B2GP-PLYP-D3(BJ)//ωB97X-D3(BJ) predicts that the gas-phase ion-pair formation e⁻ + TiCl(NMe2)2 → TiCl(NMe2)⁻ + NMe2⁺ (rearranged) + e⁻ (remark: not checked against measurements; a ground state's spin is unsure; spin-contaminated) has a 0 K thermochemical limit for the reaction of 8.82 eV.

r²SCAN-D4//ωB97X-D3(BJ) gives the gas-phase dissociative electron attachment e⁻ + LaCp2H → LaCpH + Cp⁻ (remark: not checked against measurements) a 0 K thermochemical limit for the reaction of 2.41 eV.

ωB97M-V//ωB97X-D3(BJ) predicts that the gas-phase ion-pair formation e⁻ + SiF(NMe2) → SiF⁻ + NMe2⁺ (rearranged) + e⁻ (remark: not checked against measurements) has a 0 K thermochemical limit for the reaction of 9.22 eV.

CCSD(T)//ωB97X-D3(BJ) gives the formation of rearranged GeCl$_2$(O$_2$CH)⁻ and neutral Cl by DEA to GeCl$_3$(O$_2$CH) in the gas phase (remark: not checked against measurements) a 0 K thermochemical limit for the reaction of -0.09 eV.

ωB97M-V//ωB97X-D3(BJ) predicts that the gas-phase dissociative ionization e⁻ + Pt(CO)3(SMe2) → Pt(CO)2(SMe2) + CO⁺ + 2 e⁻ (remark: not checked against measurements) has a 0 K thermochemical limit for the reaction of 14.85 eV.

CCSD(T)//ωB97X-D3(BJ) gives the VF$_4$ + F⁻ channel of DEA to gaseous VF$_5$ (remark: not checked against measurements; some of this molecule's thresholds have a large triples correction; a structure keeps a stray imaginary mode) a 0 K thermochemical limit for the reaction of -0.64 eV.

ωB97M-V//ωB97X-D3(BJ) gives the gas-phase dissociative electron attachment e⁻ + NbPhCl4 → NbPhCl3⁻ + Cl (remark: not checked against measurements) a 0 K thermochemical limit for the reaction of 0.63 eV.

PBE0-D3(BJ)//ωB97X-D3(BJ) gives the gas-phase dissociative electron attachment e⁻ + Sc(OH)(OEt)2 → Sc(OEt)2⁻ + OH (remark: not checked against measurements) a 0 K thermochemical limit for the reaction of 4.64 eV.

ωB97M-V//ωB97X-D3(BJ) gives the gas-phase ion-pair formation e⁻ + Pt(OH)(Me-amd) → Pt(Me-amd)⁺ + OH⁻ + e⁻ (Me-amd: N,N'-dimethylacetamidinato) (remark: not checked against measurements) a 0 K thermochemical limit for the reaction of 8.64 eV.

ωB97M-V//ωB97X-D3(BJ) predicts that the gas-phase dissociative ionization e⁻ + Co(EtCp)F → Co(EtCp)⁺ + F + 2 e⁻ (remark: not checked against measurements) has a 0 K thermochemical limit for the reaction of 11.91 eV.

CCSD(T)//ωB97X-D3(BJ) predicts that the gas-phase dissociative electron attachment e⁻ + TiCl2(NEtMe) → TiCl2 + NEtMe⁻ (remark: not checked against measurements) has a 0 K thermochemical limit for the reaction of 3.07 eV.

CCSD(T)//ωB97X-D3(BJ) gives the gas-phase dissociative ionization e⁻ + SiCl4(NHMe2) → SiCl3(NHMe2)⁺ + Cl + 2 e⁻ (remark: not checked against measurements) a 0 K thermochemical limit for the reaction of 9.14 eV.

CCSD(T)//ωB97X-D3(BJ) gives the gas-phase ion-pair formation e⁻ + SeH(NiPr2) → SeH⁻ + NiPr2⁺ (rearranged) + e⁻ (remark: not checked against measurements) a 0 K thermochemical limit for the reaction of 4.50 eV.

ωB97M-V//ωB97X-D3(BJ) predicts that the ligand-cation channel of electron-impact ionization of TiCl$_3$(hmds) vapor, giving rearranged hmds⁺, neutral TiCl$_3$ and 2 e⁻ (hmds: bis(trimethylsilyl)amido) (remark: not checked against measurements) has a 0 K thermochemical limit for the reaction of 9.13 eV.

PBE0-D3(BJ)//ωB97X-D3(BJ) predicts that dissociative ionization of isolated Pt(NH$_2$)(2,4-pentanedionate) by electron impact, forming Pt(NH$_2$) plus a rearranged 2,4-pentanedionate cation and 2 electrons (acac: acetylacetonato) (remark: not checked against measurements) has a 0 K thermochemical limit for the reaction of 11.90 eV.

PBE0-D3(BJ)//ωB97X-D3(BJ) predicts that the gas-phase dissociative ionization e⁻ + MnCp(CO)(SMe2) → MnCp(SMe2)⁺ + CO + 2 e⁻ (remark: not checked against measurements) has a 0 K thermochemical limit for the reaction of 5.95 eV.

r²SCAN-D4//ωB97X-D3(BJ) gives the gas-phase dissociative ionization e⁻ + PH2(NiPr2) → PH(NiPr2)⁺ + H + 2 e⁻ (remark: not checked against measurements) a 0 K thermochemical limit for the reaction of 9.36 eV.

B2GP-PLYP-D3(BJ)//ωB97X-D3(BJ) gives the gas-phase dissociative ionization e⁻ + Hf(NMe2)3 → Hf(NMe2)2 + NMe2⁺ (rearranged) + 2 e⁻ (remark: not checked against measurements) a 0 K thermochemical limit for the reaction of 9.52 eV.

B2GP-PLYP-D3(BJ)//ωB97X-D3(BJ) predicts that the gas-phase dissociative electron attachment e⁻ + NbCl5(thf) → NbCl4(thf)⁻ + Cl (thf: tetrahydrofuran) (remark: not checked against measurements) has a 0 K thermochemical limit for the reaction of 1.01 eV.

PBE0-D3(BJ)//ωB97X-D3(BJ) gives Cl⁻ loss from gaseous WOCl$_4$(py) upon electron attachment to leave WOCl$_3$(py) (py: pyridine) (remark: not checked against measurements) a 0 K thermochemical limit for the reaction of -1.10 eV.

r²SCAN-D4//ωB97X-D3(BJ) gives the gas-phase ion-pair formation e⁻ + SbH(tBu)2 → SbH(tBu)⁻ + tBu⁺ + e⁻ (remark: not checked against measurements) a 0 K thermochemical limit for the reaction of 7.33 eV.

ωB97M-V//ωB97X-D3(BJ) predicts that the gas-phase ion-pair formation e⁻ + SbCl2(NEtMe) → SbCl(NEtMe)⁺ + Cl⁻ + e⁻ (remark: not checked against measurements) has a 0 K thermochemical limit for the reaction of 6.66 eV.

r²SCAN-D4//ωB97X-D3(BJ) predicts that the gas-phase ion-pair formation e⁻ + Cu(nacnac)(CNMe) → Cu(CNMe)⁻ (as loosely held pieces) + nacnac⁺ (rearranged) + e⁻ (CNMe: methyl isocyanide, nacnac: N,N'-dimethyl-2,4-pentanediiminato) (remark: not checked against measurements) has a 0 K thermochemical limit for the reaction of 8.36 eV.

ωB97M-V//ωB97X-D3(BJ) predicts that the gas-phase dissociative ionization e⁻ + ScCl2(OtBu) → ScCl2 + OtBu⁺ (rearranged) + 2 e⁻ (remark: not checked against measurements; unsure, as CCSD(T) disagrees) has a 0 K thermochemical limit for the reaction of 10.94 eV.

r²SCAN-D4//ωB97X-D3(BJ) gives the gas-phase dissociative electron attachment e⁻ + Ni(dmae)2 → Ni(dmae)⁻ + dmae (dmae: 2-dimethylaminoethoxo) (remark: not checked against measurements; a ground state's spin is unsure) a 0 K thermochemical limit for the reaction of 3.97 eV.

B2GP-PLYP-D3(BJ)//ωB97X-D3(BJ) gives the gas-phase ion-pair formation e⁻ + HfEt(NMe2) → HfEt⁻ + NMe2⁺ (rearranged) + e⁻ (remark: not checked against measurements; the spin-orbit correction may lower a closed shell slightly too much) a 0 K thermochemical limit for the reaction of 9.85 eV.

CCSD(T)//ωB97X-D3(BJ) gives the gas-phase dissociative electron attachment e⁻ + BH(iPr)2 → B(iPr)2 + H⁻ (remark: not checked against measurements) a 0 K thermochemical limit for the reaction of 3.70 eV.

CCSD(T)//ωB97X-D3(BJ) gives the gas-phase dissociative ionization e⁻ + GaH(NMe2)2 → Ga(NMe2)2⁺ + H + 2 e⁻ (remark: not checked against measurements) a 0 K thermochemical limit for the reaction of 9.71 eV.

PBE0-D3(BJ)//ωB97X-D3(BJ) predicts that the electron-impact fragmentation of Cr(C$_2$H$_4$)(CO)$_4$ gas into the anion Cr(C$_2$H$_4$)(CO)$_3$⁻ and the cation CO⁺ (remark: not checked against measurements; the double hybrid and the other functionals disagree) has a 0 K thermochemical limit for the reaction of 14.03 eV.

CCSD(T)//ωB97X-D3(BJ) gives the gas-phase ion-pair formation e⁻ + AlMe3(py) → AlMe2(py)⁺ + CH3⁻ + e⁻ (py: pyridine) (remark: not checked against measurements) a 0 K thermochemical limit for the reaction of 8.04 eV.

CCSD(T)//ωB97X-D3(BJ) gives the gas-phase dissociative ionization e⁻ + AlMe2(NEt2) → AlMe(NEt2)⁺ + CH3 + 2 e⁻ (remark: not checked against measurements) a 0 K thermochemical limit for the reaction of 9.36 eV.

PBE0-D3(BJ)//ωB97X-D3(BJ) predicts that the gas-phase dissociative ionization e⁻ + TiCl3(NMe2) → TiCl3 + NMe2⁺ (rearranged) + 2 e⁻ (remark: not checked against measurements) has a 0 K thermochemical limit for the reaction of 8.88 eV.